Within TASK, a near-interface V_O–N defect in an a-HfO2/ML MoS2 stack (1.1 Å from interface 1 on the amorphous HfO2 side) (remark: one site in one model; shallow levels aren't counted; a stable charge may be missing) is found to have an energetically favored charge state with EF at the top of the valence band of monolayer MoS2 of 2 e and a stable charge state with the Fermi level at the conduction band minimum of monolayer MoS2 of 1 e.